Calculations on the gas-phase ion-pair formation e⁻ + LaMe → La⁺ + CH3⁻ + e⁻ with B2GP-PLYP-D3(BJ)//ωB97X-D3(BJ) (remark: not checked against measurements; an atom's spin-orbit lowering may be too small) yield a thermodynamic threshold (T = 0 K) of 8.30 eV.

Calculations on the gas-phase dissociative ionization e⁻ + Co(MeCp)(CO)2 → Co(CO)2 + MeCp⁺ + 2 e⁻ with r²SCAN-D4//ωB97X-D3(BJ) (remark: not checked against measurements; a ground state's spin is unsure) yield a thermodynamic threshold (T = 0 K) of 11.59 eV.

With B2GP-PLYP-D3(BJ)//ωB97X-D3(BJ), we obtain for dissociative electron attachment to gas-phase Ga(OAc)₃ forming OAc⁻ and Ga(OAc)₂ (remark: not checked against measurements) a thermodynamic threshold (T = 0 K) of 1.48 eV.

With r²SCAN-D4//ωB97X-D3(BJ), we obtain for the gas-phase reaction e + SiH₂(AsH₃) → AsH₃⁺ + SiH₂ + 2e (remark: not checked against measurements) a thermodynamic threshold (T = 0 K) of 10.69 eV.

Calculations on the gas-phase dissociative ionization e⁻ + AlMe(Me-amd) → AlMe + Me-amd⁺ (rearranged) + 2 e⁻ (Me-amd: N,N'-dimethylacetamidinato) with CCSD(T)//ωB97X-D3(BJ) (remark: not checked against measurements) yield a thermodynamic threshold (T = 0 K) of 11.61 eV.

With r²SCAN-D4//ωB97X-D3(BJ), we obtain for the gas-phase reaction e + Co(CO)₂(NO)(PH₃) → PH₃⁺ + Co(CO)₂(NO) + 2e (remark: not checked against measurements) a thermodynamic threshold (T = 0 K) of 11.26 eV.

With r²SCAN-D4//ωB97X-D3(BJ), we obtain for the gas-phase dissociative electron attachment e⁻ + SH(NEtMe) → S(NEtMe)⁻ + H (remark: not checked against measurements) a thermodynamic threshold (T = 0 K) of 1.66 eV.

With PBE0-D3(BJ)//ωB97X-D3(BJ), we obtain for the process SnFI₂(g) + e⁻ → SnI₂(g) + F⁺(g) + 2e⁻ (remark: not checked against measurements) a thermodynamic threshold (T = 0 K) of 20.53 eV.

Calculations on the gas-phase dissociative ionization e⁻ + ZnCp2 → ZnCp⁺ + Cp + 2 e⁻ with PBE0-D3(BJ)//ωB97X-D3(BJ) (remark: not checked against measurements) yield a thermodynamic threshold (T = 0 K) of 9.99 eV.

With B2GP-PLYP-D3(BJ)//ωB97X-D3(BJ), we obtain for the electron-induced dipolar dissociation of gaseous ZrCl₄(OH₂) into Cl⁻ and ZrCl₃(OH₂)⁺ (remark: not checked against measurements) a thermodynamic threshold (T = 0 K) of 7.65 eV.

Calculations on the gas-phase dissociative ionization e⁻ + HfCl4(py) → HfCl3(py)⁺ + Cl + 2 e⁻ (py: pyridine) with B2GP-PLYP-D3(BJ)//ωB97X-D3(BJ) (remark: not checked against measurements) yield a thermodynamic threshold (T = 0 K) of 10.34 eV.

With B2GP-PLYP-D3(BJ)//ωB97X-D3(BJ), we obtain for the gas-phase dissociative electron attachment e⁻ + AlMe(NEt2) → Al(NEt2) + CH3⁻ (remark: not checked against measurements) a thermodynamic threshold (T = 0 K) of 1.70 eV.